Calculated properties

Calculations on CuZn in Pm-3m (in shear on (112) along [-1-11], other stresses relaxed) with r2SCAN meta-GGA (remark: so low a stress is rough, and there may be a later peak) yield a Cauchy shear stress τ under 1.4% shear deformation of 0.16 GPa, a Cauchy shear stress τ under 3.5% shear deformation of 0.43 GPa, a Cauchy shear stress τ under 4.4% shear deformation of 0.52 GPa, a Cauchy shear stress τ under 5.2% shear deformation of 0.59 GPa, a Cauchy shear stress τ under 5.7% shear deformation of 0.61 GPa and a Cauchy shear stress τ under 6.1% shear deformation of 0.59 GPa.

Calculations on nickel disilicide in Fm-3m, #225 (fluorite-type structure, in shear on (001) along [110], other stresses relaxed) with RPBE yield a Cauchy shear stress τ under 21% shear deformation of 11.0 GPa, a Cauchy shear stress τ under 24.5% shear deformation of 12.6 GPa and a Cauchy shear stress τ under 28% shear deformation of 13.9 GPa.

With r2SCAN meta-GGA, we obtain for VAl3 in I4/mmm (D022 structure, in shear on (001) along [010], other stresses relaxed) a Cauchy shear stress τ under 1.4% shear deformation of 1.62 GPa, a Cauchy shear stress τ under 3.5% shear deformation of 4.03 GPa, a Cauchy shear stress τ under 7% shear deformation of 7.87 GPa, a Cauchy shear stress τ under 10.5% shear deformation of 11.4 GPa, a Cauchy shear stress τ under 14% shear deformation of 14.4 GPa and a Cauchy shear stress τ under 17.5% shear deformation of 17.0 GPa.

With r2SCAN meta-GGA, we obtain for ruthenium(IV) oxide in P4_2/mnm, #136 (rutile-type structure, in shear on (110) along [001], other stresses relaxed) (remark: run without spin, though a magnetic state lies lower at the highest stress; past the first instability in r2SCAN) a Cauchy shear stress τ under 28% shear deformation of 29.5 GPa and a Cauchy shear stress τ under 28.9% shear deformation of 29.8 GPa.

Calculations on Ni in Fm-3m (in shear on (001) along [110], other stresses relaxed) with RPBE yield a Cauchy shear stress τ under 1.4% shear deformation of 1.67 GPa, a Cauchy shear stress τ under 3.5% shear deformation of 4.13 GPa, a Cauchy shear stress τ under 7% shear deformation of 7.89 GPa, a Cauchy shear stress τ under 10.5% shear deformation of 11.0 GPa and a Cauchy shear stress τ under 14% shear deformation of 13.3 GPa.